With r²SCAN+DMFT at 600 K with a fixed double counting, paramagnetic, we obtain for tetragonal B$_3$Cr$_5$ (#140) (double counting: fixed, bands: r2scan, kelvin: 600) a DMFT bandgap E$_g$ in the PM phase of 0.0 eV, a m*/m$_{DFT}$ from DMFT of 1.30, a DMFT electronic specific heat coefficient per formula unit of 15.6 mJ/(mol K²), a largest dynamically screened local magnetic moment along a single axis in the paramagnetic phase (DMFT) of 0.20 μ_B and a maximum root-mean-square z component of the instantaneous local moment in DMFT of 1.87 μ_B. In experiments on B3Cr5 (I4/mcm), the band gap is 0 eV (metallic, no gap). With DFT (r2SCAN), we obtain for trigonal CGeZn (#147) a V/N of 16.3 Å³/atom. With r²SCAN+U, we obtain for monoclinic Fe$_3$O$_4$ (#10) a formation energy per atom of -1.62 eV/atom. Experimentally, Fe3O4 (Fd-3m) has a formation enthalpy of -1118.4 kJ/mol. Calculations on orthorhombic BaO$_6$STe (#19) with DFT (r2SCAN) yield a formation energy per atom of -1.89 eV/atom. With DFT (r2SCAN), we obtain for monoclinic Au$_3$HO$_8$Se$_2$ (#12) a magnetic moment of 0.00 μB per atom. With r²SCAN+rVV10, we obtain for monoclinic Br$_7$IrPt (#15) a formation energy per atom of -0.34 eV/atom. Calculations on rhombohedral MgO$_3$Te (#148) with r²SCAN+rVV10 yield a magnetic moment of 0.00 μB per atom. With r²SCAN+rVV10, we obtain for tetragonal CoS$_4$ScV (#91) a V/N of 18.2 Å³/atom. Calculations on trigonal Al$_2$Co$_5$Te$_3$ (#164) with r²SCAN+rVV10 yield a density of 5.81 g/cm³, an energy relative to the most stable decomposition products of 137 meV atom⁻¹, a cohesion energy of 4.16 eV/atom and a density of states at the Fermi level of 0.47 per eV per atom. With r²SCAN+U, we obtain for rocksalt MgO a calculated bandgap energy of 5.68 eV. Experimentally, it has a band gap of 7.8 eV (rock-salt, approximate). With DFT (r2SCAN), we obtain for orthorhombic AlITe$_2$ (#24) a G of 7 GPa and a Young's modulus of elasticity of 16 GPa. Calculations on triclinic Fe$_2$SiTa$_3$ (#2) with DFT (r2SCAN) yield a density of 13.06 g/cm³, an energy relative to the most stable decomposition products of 16 meV atom⁻¹, a cohesion energy of 6.66 eV/atom and a density of states at the Fermi level of 0.50 per eV per atom. With r²SCAN+rVV10, we obtain for Sr2HgTl (Fm-3m) a V/N of 31.6 Å³/atom. Calculations on rhombohedral Mg$_9$Nb$_7$O$_{24}$ (#146) with DFT (r2SCAN) yield a formation energy per atom of -2.85 eV/atom. Calculations on Cu2Th2O7 (Fd-3m) with r²SCAN+U yield a magnetic moment of 0.00 μB per atom. Calculations on triclinic Ni$_3$O$_5$Zr (#2) with r²SCAN+U yield a V/N of 10.4 Å³/atom. With DFT (r2SCAN), we obtain for K2Na2VMo3O12 (Cc) a magnetic moment of 0.00 μB per atom. With DFT (r2SCAN), we obtain for tetragonal ordered Ba$_{0.75}$Sr$_{0.25}$LaV$_2$O$_6$ (#123) a G of 106 GPa and a Young's modulus of elasticity of 266 GPa. With DFT (r2SCAN), we obtain for tetragonal NiPd$_2$(0 0 1) surface (#139) a WF of 4.87 eV. With DFT (r2SCAN), we obtain for trigonal Be$_2$O$_5$Zn$_3$ (#143) a formation energy per atom of -2.12 eV/atom. Calculations on RbBaBi6 (Fm-3m) with r²SCAN+rVV10 yield a compression modulus of 42 GPa. Calculations on monoclinic ordered Sn$_{0.75}$Ge$_{0.25}$Te (#8) with r²SCAN+rVV10 yield a density of 6.34 g/cm³, an energy relative to the most stable decomposition products of 18 meV atom⁻¹ and a cohesion energy of 3.27 eV/atom. With DFT (r2SCAN), we obtain for monoclinic Mn$_7$Se$_8$ (#12) a V/N of 20.2 Å³/atom. Calculations on RbNdTa2O6 (P4mm) with DFT (r2SCAN) yield a formation energy per atom of -2.97 eV/atom.